Crystal & Space group & System & Method & Remark & Result \\
\hline
α-alumina & R-3c & lanthanum on the aluminum site paired with magnesium on the aluminum site (La_Al–Mg_Al), charge -1, atom: Mg with 6 O at 1.91 to 2.14 Å, part of the defect & HSE06 ΔSCF on r²SCAN geometries & such values missed their lab check, which had only other elements; the frozen core may make Mg's shifts 10 to 20% too large & core-level Mg 2p binding-energy shift (relative to Mg on Al's site at charge -1) 0.12 eV \\
rocksalt magnesium oxide & - & sodium on the magnesium site (Na_Mg), charge -1, atom: Mg with 6 O at 2.00 to 2.11 Å, 4.2 Å from the defect & HSE06 ΔSCF on r²SCAN geometries & such values missed their lab check, which had only other elements; the frozen core may make Mg's shifts 10 to 20% too large & core-level Mg 2p binding-energy shift (relative to the perfect crystal) -0.54 eV \\
zinc-blende GaP & F-43m & Mg on Ga's site next to Te on P's site, charge 0, atom: Mg with 3 P at 2.43 Å and 1 Te at 2.72 Å, part of the defect & HSE06 ΔSCF on r²SCAN geometries & such values missed their lab check, which had only other elements; one k-point can split like atoms by about 0.3 eV; the frozen core may make Mg's shifts 10 to 20% too large & core-level Mg 2p binding-energy shift (relative to Mg on Ga's site at charge -1) 0.54 eV \\
cubic indium phosphide & F-43m & magnesium on the indium site paired with sulfur on the phosphorus site (Mg_In–S_P), charge 0, atom: Mg with 3 P at 2.50 Å and 1 S at 2.53 Å, part of the defect & r²SCAN ΔSCF & such values missed their lab check, which had only other elements; one k-point can split like atoms by about 0.3 eV; the frozen core may make Mg's shifts 10 to 20% too large & core-level Mg 2p binding-energy shift (relative to Mg on In's site at charge -1) 0.69 eV; initial-state part of the Mg 2p shift (relative to Mg on In's site at charge -1) 0.62 eV; final-state (screening) part of the Mg 2p shift (relative to Mg on In's site at charge -1) 0.07 eV \\